Calculated properties

bare Ru(0001), band of the Al-C stretch of CH3 bonded to Al (one mode per cell) at the reacting site before the step AlMe2* → AlMe* + Me* (earlier: AlMe3 monomer dissociates at its bond to Me), 1.0 nm² cell / rev-vdW-DF2 (remark: such values missed their lab check in r2SCAN+rVV10; one Me had left the Al atom beforehand, which the equation doesn't show; other bonds also changed, which the equation doesn't show) / ν̃_harm: 640 cm⁻¹
bare Ir(111), band of the antisymmetric deformation of CH3 bonded to Pt (6 modes per cell) at the reacting site after the step Pt(MeCp)Me3 → C9H15Pt* + H* (Pt(MeCp)Me3 dissociates at a C-H bond of the ring's methyl), 1.0 nm² cell / DFT-PBEsol (remark: such values missed their lab check in r2SCAN+rVV10; the product may have lower forms) / intensity-weighted average harmonic wavenumber: 1378 cm⁻¹